Formula & Case & Functional & Remark & Result \\
\hline
HfCl4 adsorbed on bare Si(111), with adatoms and rest atoms (2×2) & coverage 0.65 per nm², intact & r2SCAN+rVV10 & partly dissociated, with a bond stretched by over 18%; at best metastable, as a reacted form is lower in r2SCAN+rVV10 & surface preparation energy (distortion to the adsorption geometry) 0.34 eV; adsorbate contribution to the deformation energy 2.78 eV; interaction energy of the deformed adsorbate and surface -4.34 eV; non-local van der Waals contribution to the adsorption energy -0.43 eV; change in zero-point energy upon adsorption 0.01 eV; highest harmonic wavenumber of the adsorbate 385 cm^-1 \\
SiMe3(NEt2) adsorbed on α-cristobalite SiO2(101) with 2.4 OSiMe3 and 2.4 OH per nm² & coverage 0.61 per nm², intact & r2SCAN+rVV10 & one of several forms of this termination & surface preparation energy (distortion to the adsorption geometry) 0.05 eV; adsorbate contribution to the deformation energy 0.01 eV; interaction energy of the deformed adsorbate and surface -0.62 eV; non-local van der Waals contribution to the adsorption energy -0.44 eV \\